DFT results

an isolated pair of neutral La and Lu atoms, lowest electronic state found, relative to the separate atoms / scalar-relativistic MP2 (remark: not checked against measurements) / interatomic potential energy U(r) at r = 2.4 Å -1.224 eV / interatomic potential energy U(r) at r = 2.6 Å -1.538 eV
vacancy on the Al sublattice at the Al-terminated (103) facet of D0_22-ordered Al3Nb, ideal cut, lowest-energy termination / DFT-PBEsol (remark: not checked against measurements; uses lower magnetic states in which it wasn't relaxed; this ideal face wouldn't be stable in equilibrium) / effective formation energy, measured from the perfectly stoichiometric bulk crystal at 300 °C 0.23 eV
H-passivated AlN(0001) (2×2) surface with N adatoms, reaction Al(CH3)3(g) + H* → Al(CH3)2* + CH4(g) (exchange with a surface group; the molecule's C atom bonds to the surface group's H atom, and the rest of the molecule stays on the surface) at a surface N adatom, 1.00 nm² cell / ωB97M-V//r2SCAN+rVV10 (remark: not checked against measurements) / E_a from an intermediate 1.67 eV / transition-state energy relative to the separated reactants -0.36 eV / reverse barrier from an intermediate 2.30 eV
an isolated pair of neutral Co and Xe atoms, lowest electronic state found, relative to the separate atoms / scalar-relativistic MP2 (remark: not checked against measurements; far from CCSD(T), as second order isn't enough) / interatomic potential energy U(r) at r = 1.5 Å 16.45 eV / interatomic potential energy U(r) at r = 1.6 Å 9.946 eV / interatomic potential energy U(r) at r = 1.8 Å 3.185 eV
surface reaction Ru(C2H5)_ads → Ru(C2H4)_ads + H_ads on single-crystal Ru(10-15) / harmonic transition-state theory on RPBE//rev-vdW-DF2 (remark: the barrier may be too low, as DFT didn't follow the whole path) / log10 of the forward rate constant in s⁻¹ at 200 °C 12.9 / log10 of the forward rate constant in s⁻¹ at 300 °C 13.1 / log10 of the forward rate constant in s⁻¹ at 400 °C 13.1 / log₁₀(k_−1/s⁻¹), reverse step, per site with θ = 1 for each reacting adsorbate, T = 300 °C 8.8
isolated neutral S–Cl diatomic system, lowest electronic state found, head-on collision, by centre-of-mass energy / scalar-relativistic LDA (remark: not checked against measurements) / distance of closest approach at 1 eV 1.509 angstrom / distance of closest approach at 3 eV 1.456 angstrom / distance of closest approach at 10 eV 1.337 angstrom / distance of closest approach at 30 eV 1.168 angstrom / distance of closest approach at 100 eV 0.930 angstrom / distance of closest approach at 300 eV 0.663 angstrom
amorphous In-Ga-Zn-O (In:Ga:Zn = 2:1:1), O atom (bonded to 1 In, 1 Ga and 1 Zn; 3.01 Å from the defect) at an O vacancy (charge +2; the missing O was bonded to 2 In and 2 Ga; nearest metals In at 2.2 Å, In at 2.5 Å, Ga at 2.5 Å, Ga at 2.6 Å and In at 3.0 Å) / HSE06 on r2SCAN geometries (remark: such values missed their lab check; a learned potential made the glass; includes a lasting rearrangement of the glass) / C_Q(¹⁷O) -4.57 MHz
single interstitial Li atom in a-In2O3, charge +1, mean over cells / DFT (r2SCAN) (remark: not checked against measurements; a learned potential made the glass) / E_m (10 Å, from lowest-energy site) 1.40 eV
Ta dopant on the Ti sublattice at the (100)-plane 180° domain wall in tetragonal PbTiO3, with a and b clamped to SrTiO3, charge +1, defect at (0.5, 0.5, 0.5) of the non-polar parent's cell, one defect per 65 Å² of wall, wall moving held flat / LDA on r2SCAN+rVV10 geometries (remark: not checked against measurements; may not be converged with the cell's length) / domain-wall motion barrier without the defect, for the same wall area 0.360 eV
amorphous indium-gallium oxide (1:1 In:Ga), Ga atom (bonded to 4 O; 3.05 Å from the defect) at an O vacancy (charge +2; the missing O was bonded to 2 In and 1 Ga; nearest metals In at 2.1 Å, In at 2.7 Å, Ga at 3.0 Å, Ga at 3.1 Å and Ga at 3.2 Å) / DFT (r2SCAN) (remark: such values missed their lab check; a learned potential made the glass; includes a lasting rearrangement of the glass) / nuclear quadrupole coupling constant C_Q of ⁷¹Ga -14.9 MHz / EFG tensor asymmetry 0.38
BuNH2 adsorbed on TiN(111), with a full layer of O in the places of the next N, and H on one O in three, coverage 1.08 per nm², intact / r2SCAN+rVV10 (remark: not checked against measurements; an idealized termination; at best metastable, as a reacted form is lower in r2SCAN+rVV10) / E_ads (negative for stable adsorption) -1.14 eV
rhombohedral YOF, Ga_Y / DFT (r2SCAN) / r_min(Ga–O), charge state q = 0 1.89 angstrom / off-center displacement of Ga (charge state 0) 0.56 angstrom